Within rVV10, magnesium telluride (R-3m) (uniaxial strain ε = +1% along [11-20]) is found to have an elastic strain energy of 0.338 meV atom⁻¹ and a uniaxial stress σ (positive in tension) of 0.326 GPa. antimony(III) sulfide (P21/c) was studied in rVV10 (remark: without LO-TO splitting), where its top zone-centre optical mode equals 320 1/cm.